{"compound": "Al₉Co₂Sr", "space_group": "P6/mmm, No. 191", "method": "DFT-r2SCAN", "formation enthalpy [eV atom⁻¹]": -0.4}
{"compound": "Bi₂Lu₂O₅Br₂", "space_group": "P4̄m2, No. 115", "method": "r2SCANh", "formation enthalpy [eV atom⁻¹]": -2.3}
{"compound": "BeLiSb", "space_group": "F4̄3m, No. 216", "method": "DFT-r2SCAN", "formation enthalpy [eV atom⁻¹]": -0.3}
{"compound": "ReBiO₄", "space_group": "Cmcm, No. 63", "method": "DFT-r2SCAN", "formation enthalpy [eV atom⁻¹]": -1.6}
{"compound": "TiVBr6", "space_group": "C2", "method": "r2SCAN+U+rVV10", "formation enthalpy [eV atom⁻¹]": -1.2}
{"compound": "Zr6Co16Ge7", "space_group": "Fm-3m", "method": "DFT-r2SCAN", "formation enthalpy [eV atom⁻¹]": -0.4}
{"compound": "ZnBaSb₂", "space_group": "I4/mmm, No. 139", "method": "DFT-r2SCAN", "formation enthalpy [eV atom⁻¹]": -0.7}
{"compound": "UAsN", "space_group": "P4/nmm, No. 129", "method": "DFT-r2SCAN", "formation enthalpy [eV atom⁻¹]": -1.2}
{"compound": "SBr₇B", "space_group": "R3m, No. 160", "method": "r2SCAN+D4", "formation enthalpy [eV atom⁻¹]": -0.2}
{"compound": "SbSeBr", "space_group": "Pnma, No. 62", "method": "optB86b-vdW", "formation enthalpy [eV atom⁻¹]": -0.4}
{"compound": "FeAgCl₅", "space_group": "P1̄, No. 2", "method": "r2SCAN+rVV10", "formation enthalpy [eV atom⁻¹]": -0.9}
{"compound": "Co₃Ni₂O₈", "space_group": "R3̄m, No. 166", "method": "DFT-r2SCAN", "formation enthalpy [eV atom⁻¹]": -1.1}
{"compound": "MoVKF₆", "space_group": "Cm, No. 8", "method": "r2SCAN+U", "formation enthalpy [eV atom⁻¹]": -2.9}
{"compound": "LaRbO₂", "space_group": "R3̄m, No. 166", "method": "DFT-r2SCAN", "formation enthalpy [eV atom⁻¹]": -2.8}
{"compound": "BaFrSb", "space_group": "P4/nmm, No. 129", "method": "r2SCAN+rVV10", "formation enthalpy [eV atom⁻¹]": -0.9}
{"compound": "WLuB₄", "space_group": "Cmmm, No. 65", "method": "DFT-PBE", "formation enthalpy [eV atom⁻¹]": -0.6}